DFT results

formula & symmetry & system & method & remark & result \\
\hline
an isolated pair of neutral Ar and La atoms & - & lowest electronic state found, head-on collision, by centre-of-mass energy & scalar-relativistic CCSD(T) & not checked against measurements & r_min(E = 3000 eV) 0.4099 Å \\
gaseous GaF3(NCMe) & - & name: (acetonitrile)trifluorogallium & B2GP-PLYP-D3(BJ)//ωB97X-D3(BJ) & not checked against measurements & first vertical ionization energy 13.05 eV; adiabatic IE 11.98 eV; adiabatic electron affinity 1.07 eV; anion vertical electron detachment energy (VEDE) 2.81 eV \\
the reaction SiHOH* → SiOH* + H* on Si-terminated tetragonal MoSi2(112) & - & - & RPBE//rev-vdW-DF2 & not checked against measurements; the surface itself rearranges & ΔE of reaction with adsorbates at infinite separation -0.20 eV \\
amorphous InGaZnO4 & - & In atom (neighbours O at 2.09, 2.17, 2.25, 2.26 and 2.50 Å; nearest metal Zn at 3.22 Å; 2.15 Å from the defect) with the most spin in its sphere at an O vacancy holding one H (charge 0; as H on metal; the missing O was bonded to 2 In, 1 Ga and 1 Zn; nearest metals In at 1.9 Å, In at 2.1 Å, Zn at 2.2 Å, Ga at 3.3 Å and Ga at 3.4 Å) & HSE06 on r²SCAN geometries & not checked against measurements; a learned potential made the glass; it may ionize in a larger cell; this method's Ga and In couplings were 30 to 70% too small in two measured radicals; the isotropic part lacks core polarization; this form is never the stable one in HSE06 & ¹¹⁵In hyperfine tensor average (Axx + Ayy + Azz)/3 3836 MHz; ¹¹⁵In hyperfine interaction along the principal axis of weakest coupling 3752 MHz; principal hyperfine parameter Aii of ¹¹⁵In (second largest in magnitude) 3753 MHz; principal value of A(¹¹⁵In) with the largest magnitude 4004 MHz \\
the coincidence interface of Ru(0001) with TiN(001) & - & matched at 16:11 surface cells, rotated by 4.3°, TiN strained by 3.1% and -0.2% & r²SCAN & not checked against measurements; an idealized interface & work of separation for cleavage within the Ru, with its interfacial layer left attached 4.99 J m-2 \\
non-crystalline SiO2 with free OH at an areal density of 1.4 nm⁻² & - & etch step (*O)2SiF2 + HCl(g) → (*O)SiClF2 + *OH (HCl breaking the Si-O back bond; once the site has reacted with 1 HF), Si site with initial bond lengths Si-F 1.58, 1.58 Å and Si-O 1.59, 1.60 Å, breaking the 1.60 Å bond, 1.45 nm² cell & RPBE//r²SCAN+rVV10 & r2SCAN+rVV10 missed its lab check on barriers; one patch of a glass that a learned potential made; one site of one small amorphous model; the surface is metastable, as it has a lower form & reaction barrier measured from the adsorbed initial state 1.26 eV; transition-state energy relative to the separated reactants 1.39 eV; reverse barrier 0.85 eV; overall barrier height (largest energy of any state relative to any preceding state) 1.39 eV \\
W(110) with a terrace F coverage of 0.9 nm⁻² & - & etch step *WF4 + *F → WF5(g) (the W is an adatom, and takes F from the terrace), A = 1.13 nm² per surface cell & transition-state theory on rev-vdW-DF2//r²SCAN+rVV10 & not checked against measurements; a higher saddle may lie on the way; the products lie above the transition state & log10 of the barrier-crossing rate constant in s⁻¹ at 25 °C -1.4; log10 of the barrier-crossing rate constant in s⁻¹ at 250 °C 4.3; log10 of the barrier-crossing rate constant in s⁻¹ at 600 °C 7.3 \\
Ni(CH3CH(CH3)NCHCHNC(CH3)CH3)(iPr-dad) adsorbed on Ni/Si-terminated NiSi(111) precovered with 13.0 Si per nm² & - & 1.54 nm² cell, iPr-dad: 1,4-diisopropyl-1,4-diazabutadiene & RPBE//rev-vdW-DF2 & the same calculation in rev-vdW-DF2 missed its lab check on clean surfaces; the surface itself rearranges; the search may have missed a lower arrangement of the layer & ΔE_form (ref. Ni(s), CH4(g), NH3(g), H2(g)) 19.83 eV; change in adsorption energy relative to the clean surface (positive = weaker binding) 1.14 eV \\
reaction Ir(MeCp)(chd)(g) + 63/4 O2(g) → Ir(s) + 12 CO2(g) + 15/2 H2O(g) & - & chd: 1,3-cyclohexadiene & ωB97M(2) with measured sublimation enthalpies & the same calculation in ωB97M-V missed its lab check & reaction enthalpy ΔH at T = 298 K -67.99 eV \\
indium gallium oxide (amorphous, 1 In per 1 Ga) & - & In atom (with a share of the trapped electrons; neighbours O at 2.06, 2.11 and 2.17 Å; nearest metal In at 2.70 Å; 5.11 Å from the defect) at interstitial H (charge -1; as a hydroxyl; nearest metals In at 2.6 Å, In at 2.7 Å, Ga at 2.8 Å, In at 2.8 Å and In at 3.0 Å) & r²SCAN & a learned potential made the glass; the structure isn't a minimum in HSE06; metals trap two of the electrons, and in HSE06 such forms are almost never as stable as charge +1; includes a lasting rearrangement of the glass & additional s electron count in the atom's sphere compared with its defect-free value 0.14 \\
amorphous-phase Si2N2O & - & reaction Si-N + NH3 → Si-NH2 + H-N of one molecule with one Si-N bond, for one 1.72 Å Si–N linkage taken as typical, its attacked Si having 4 bonds to N and its outgoing N bridging 3 Si at 118° and 128° to the linkage, computed at the transition state & r²SCAN+rVV10 & a learned potential made the glass; the attacked bond doesn't fully break & Bader charge on Si at the site of attack 3.12 e; Bader effective charge of the departing N atom -2.15 e; Bader charge of the molecule-derived N -1.57 e; QTAIM charge of the transferred H atom 0.47 e \\
a-Si:H supercell of composition H12Si108 (hydrogen atomic fraction 10%) & - & reaction Si-H + H2 → Si-H + H2 of one molecule with one Si-H bond, lowest among the bonds of this kind examined & r²SCAN+rVV10 & this method missed its lab check on reaction energies; a learned potential made the glass; some cells of the glass have a lower form; an exchange, so it measures only a rearrangement of the glass & reaction energy E_rxn (w.r.t. the isolated molecule and bare glass, by-product outgassed, negative if downhill) 0.00 eV \\
H interstitial in amorphous In-Ga-Zn-O (In:Ga:Zn = 2:3:1) & - & sample average & DD-PBE0 + transition-state theory with r²SCAN prefactors & a learned potential made the glass; the activation energy is too high, to judge by measurements & Arrhenius activation energy of the defect diffusivity (q = +1, 100–400 °C) 1.34 eV \\
amorphous In-Ga-Zn oxide (In:Ga:Zn = 4:2:3) & - & O atom (bonded to 1 In, 2 Ga and 1 Zn at 1.86 to 2.42 Å), defect-free, quenched sample 3 & r²SCAN & such values missed their lab check; a learned potential made the glass & nuclear quadrupole coupling constant C_Q of ¹⁷O -1.51 MHz; quadrupolar asymmetry parameter ηQ 0.86 \\
amorphous Ga2O3 & - & Ga atom (neighbours O at 1.88, 1.90, 1.95 and 2.08 Å; H at 1.59 Å; nearest metal Ga at 2.94 Å; 1.59 Å from the defect) at an O vacancy holding one H (charge 0; as H on metal; the missing O was bonded to 3 Ga; nearest metals Ga at 1.7 Å, Ga at 1.9 Å, Ga at 2.1 Å, Ga at 2.8 Å and Ga at 3.1 Å) & r²SCAN & a learned potential made the glass; this form is never the stable one in HSE06 & s contribution to the local spin moment in the PAW sphere 0.008 electrons; p component of the local spin magnetization in the PAW sphere 0.008 electrons; d component of the site-projected spin magnetisation (PAW sphere) 0.002 electrons \\
breaking of the B-N bond in a cluster model of SiBN, B(OH)2-NHSiH3, on reaction with HF in the aqueous phase & - & 3 extra explicit H2O, [etchant] = 1 M, associative alternative to the lowest pathway found & r²SCAN-D4/SMD//B3LYP-D4 & this method missed its lab check & maximum Gibbs energy rise from the reactants or any minimum to a later transition state at 25 °C 69.1 kJ/mol \\
interstitial molecular O2 in amorphous In-Ga-Zn-O with In:Ga:Zn of 1:2:1 & - & charge -1, as a superoxide ion, with O bonded to Ga at 2.02 Å, and O bonded to no metal & r²SCAN & a learned potential made the glass & d_O–O 1.324 Å; highest harmonic frequency from a partial Hessian of the defect atoms only 1169 1/cm; avg. Bader charge per atom of that O -0.38 e \\
Si3N4 & P63/m & β-Si3N4-type structure, in compression along [2-1-10], other stresses relaxed & r²SCAN & - & compressive Cauchy stress at a compressive strain of 12% 34.5 GPa; compressive Cauchy stress at a compressive strain of 14% 38.0 GPa; compressive Cauchy stress at a compressive strain of 14.2% 38.1 GPa \\
B-Ta2O5 & - & copper atom occupying a tantalum lattice site (Cu(Ta)) & DD-RSH-CAM & less sure for a partly filled d or f shell; a charge may not be stable; this method missed its lab check & (3+/2+) triple donor level above the valence band 1.37 eV; (3+/2+) triple donor level below the conduction band 4.29 eV \\
polar o-HfO2 with 6.25% of the cations replaced by Sn & - & fully relaxed, one Hf30Sn2O64 SQS, uniform switching through the tetragonal P4_2/nmc structure & r²SCAN & the same calculation in r2SCAN+rVV10 missed its lab check; real films switch at far lower fields & intrinsic switching field from the maximum slope of the energy path, forward 15.1 MV/cm; ideal coercive field from the steepest point of the switching energy profile, backward 20.5 MV/cm \\
clean (0001) surface of ruthenium & - & reaction Hf(NMe2)4 → Hf(NMe2)3* + NMe2* (Hf(NMe2)4 = tetrakis(dimethylamido)hafnium), slab cell with a surface area of 1.01 nm² & rev-vdW-DF2//r²SCAN+rVV10 & r2SCAN+rVV10 missed its lab check on barriers; crowded by its periodic images & energy barrier with respect to the adsorbed state 0.68 eV; transition-state energy relative to the separated reactants -2.56 eV \\
gaseous Zn(OMe)2 & - & name: dimethoxozinc & ωB97M-V//ωB97X-D3(BJ) & - & Zn 4s character of the added electron's orbital in the geometry-optimised anion 54 %; O 2p character of the added electron's orbital in the geometry-optimised anion 15 %; weight of the relaxed anion's excess-electron orbital outside the span of the occupied free-atom shells 24 %; RMS radius of the excess-electron orbital in the relaxed anion 2.1 Å \\
LiSr2Ge3 (lithium strontium germanide) & #58 & r2SCAN-relaxed structure, c < a < b & r²SCAN + spin-orbit coupling & - & ballistic conductance per unit area across the (111) plane 0.234 ×10¹⁵ S/m² \\
free pair of neutral silver and hafnium atoms & - & lowest electronic state found, classical scattering, repulsive part of the potential, vs. center-of-mass energy & scalar-relativistic r²SCAN & not checked against measurements & momentum-transport cross section for collisions at 100 eV 5.02 Å²; momentum-transport cross section for collisions at 300 eV 3.30 Å²; momentum-transport cross section for collisions at 1000 eV 1.95 Å²; momentum-transport cross section for collisions at 3000 eV 1.11 Å² \\